{"compound": "SrB₆", "space_group": "Pm3̄m", "system": "-1.5% strain applied along the [110] axis", "method": "r2SCAN", "volume [Å³/atom]": 10.4}
{"compound": "Ga3Al3As4Sb2", "space_group": "P3m1", "method": "HSE06", "calculated smallest direct gap [eV]": 0.588}
{"compound": "Sr2AgHgBi2", "space_group": "P3m1", "system": "+1.5% biaxial strain in the (0001) plane", "method": "r2SCAN", "average DOS within approximately ±0.4 eV of the Fermi level [states/eV per atom]": 0.241, "elastic strain energy [meV per atom]": 3.831, "⟨σ∥⟩ (tension positive) [GPa]": 1.235}
{"compound": "CdHg₂Zn₂S₅", "space_group": "C222₁", "system": "in the unit cell of MgHg₂Zn₂S₅", "method": "r2SCAN", "me* [m₀]": 0.12}
{"compound": "gamma-Cu₃Sn", "space_group": "Fm3̄m", "system": "pressure: 16 GPa", "method": "TM", "average DOS within approximately ±0.2 eV of the Fermi level [states/eV per atom]": 0.192, "⟨vF⟩ [10⁵ m/s]": 12.99}
{"compound": "CoPtPdNi", "space_group": "P2/m", "method": "LDA", "net spin moment [Bohr magnetons per atom]": 0.82}
{"compound": "Nb₃TeSe₅", "space_group": "Cm", "method": "LDA", "average DOS within approximately ±0.2 eV of the Fermi level [states/eV per atom]": 0.414}
{"compound": "CsHgN₃O₆", "space_group": "R3", "method": "r2SCAN", "remark": "doubtful", "reciprocal of the direction-averaged inverse hole effective mass [m₀]": 1.354}
{"compound": "Mn₂Fe₃GaS₈", "space_group": "R3̄m", "method": "PBEsol+DMFT", "max. long-lived d moment (PM state) [μ_B]": 3.953, "largest instantaneous d-electron local moment [μ_B]": 4.070}
{"compound": "SnRe₂S₅Te", "space_group": "P3m1", "method": "LDA", "calculated band gap [eV]": 0.00}
{"compound": "RuPdSi", "space_group": "P4/nmm", "method": "r2SCAN", "volume [Å³/atom]": 14.8}
{"compound": "VZrPt2S8", "space_group": "P3m1", "system": "at 1.5 GPa", "method": "r2SCAN+D3(BJ)", "volume [Å³/atom]": 18.6}
{"compound": "V3Co", "space_group": "Pm-3n", "system": "+2% biaxial strain in the (110) plane", "method": "r2SCAN+rVV10", "average DOS within approximately ±0.2 eV of the Fermi level [states/eV per atom]": 0.672, "elastic strain energy [meV per atom]": 12.08, "⟨σ∥⟩ (tension positive) [GPa]": 7.749}
{"compound": "Ca₂Au₂Ga₃Al", "space_group": "Cm", "method": "SCAN", "average DOS within approximately ±0.2 eV of the Fermi level [states/eV per atom]": 0.282}
{"compound": "HfMo2Sn", "space_group": "P21/m", "method": "PET-OMat-S (machine-learned potential)", "ΔEf [eV atom⁻¹]": -0.04}
{"compound": "InAlN2", "space_group": "P-3m1", "method": "PBEsol", "lattice parameter a [Å]": 3.563, "c-axis lattice parameter [Å]": 9.125, "density [g/cc]": 5.622, "mean nearest-neighbour distance [Å]": 2.014}
{"compound": "Pb₆CdSnS₈", "space_group": "P2/m", "method": "SevenNet-0 (machine-learned potential)", "ΔEf [eV atom⁻¹]": -0.52}
{"compound": "Mn₂GeI₆", "space_group": "C2/m", "method": "HISS", "me* [m₀]": 0.46}
{"compound": "Ti₃Pd₅", "space_group": "P4/mmm", "system": "pressure: 15 GPa", "method": "HSE12s+SOC", "volume [Å³/atom]": 14.2}
{"compound": "InIrF₆", "space_group": "R3̄", "method": "LDA", "G_VRH [GPa]": 23.74, "E_VRH [GPa]": 63.87, "second-order elastic constant C11 [GPa]": 92.98, "second-order elastic constant C12 [GPa]": 47.05, "second-order elastic constant C13 [GPa]": 62.24}
{"compound": "Ru₇Ga₃", "space_group": "C2/m", "method": "r2SCAN", "ΘD (elastic) [K]": 392.4}
{"compound": "MgTiSi2O7", "space_group": "C2", "method": "r2SCAN", "lattice parameter a [Å]": 6.440, "lattice parameter b [Å]": 8.128, "c-axis lattice parameter [Å]": 4.658, "density [g/cc]": 3.374, "mean nearest-neighbour distance [Å]": 1.686, "cell angle beta (conventional cell) [°]": 104.1}
{"compound": "Si₂H₄O₂SSe", "space_group": "Pc", "system": "pressure: 1 GPa", "method": "HSE06+D3", "largest Si–ligand distance in the first coordination shell [Å]": 1.472, "relative volume variation [%]": -7.236}
{"compound": "Zn₂SeO", "space_group": "P4̄m2", "method": "PBEsol", "G_VRH [GPa]": 31.01, "E_VRH [GPa]": 83.84, "second-order elastic constant C11 [GPa]": 159.3, "second-order elastic constant C12 [GPa]": 69.83, "second-order elastic constant C13 [GPa]": 79.23}
{"compound": "SrRh₂S₆", "space_group": "P3̄1m", "method": "PBEsol", "average DOS within approximately ±0.2 eV of the Fermi level [states/eV per atom]": 0.429, "G_VRH [GPa]": 23.73, "E_VRH [GPa]": 65.61, "second-order elastic constant C11 [GPa]": 144.5, "second-order elastic constant C12 [GPa]": 92.04, "second-order elastic constant C13 [GPa]": 63.00}
{"compound": "NiZn₂O₄", "space_group": "Imma", "system": "(010) biaxial strain, ε = -1.5%", "method": "r2SCAN", "largest Ni–ligand distance in the first coordination shell [Å]": 1.923, "perpendicular strain ε⊥ along the (010) normal [%]": 1.246}
{"compound": "C₁₇H₂₂O₅S", "space_group": "P1", "system": "pressure: 1.5 GPa", "method": "LDA", "calculated smallest direct gap [eV]": 2.996}
{"compound": "TiNi₄Zn₂Ge", "space_group": "P4/mmm", "method": "r2SCAN", "average DOS within approximately ±0.2 eV of the Fermi level [states/eV per atom]": 0.579}
{"compound": "Ac₂HfN₂S₂", "space_group": "I4/mmm", "method": "PBEsol", "absorption edge at α = 10 μm⁻¹ [eV]": 2.620, "reflectance R at λ = 589 nm [%]": 27.54, "n at 589 nm": 3.185, "optical constant k at λ = 589 nm": 0.258, "n at 193 nm": 2.343, "optical constant k at λ = 193 nm": 2.043}
{"compound": "D022-Mn₃Ga", "method": "MACE-MPA-0 (machine-learned potential)", "remark": "not the ground state; doubtful: it relaxed to a cell whose proportions differ from the given one's by over 8%", "bulk modulus B0 [GPa]": 121}
{"compound": "Fe6CoMn2Ni3", "space_group": "P4mm", "method": "PET-OMat-S (machine-learned potential)", "remark": "without LO-TO splitting", "top zone-centre optical mode [cm^-1]": 288}
{"compound": "Nb₂Os₃Sn₂", "space_group": "R3m", "system": "-1% strain applied along the [0001] axis", "method": "PET-OMat-S+D3(BJ) (machine-learned potential)", "volume [Å³/atom]": 17.7}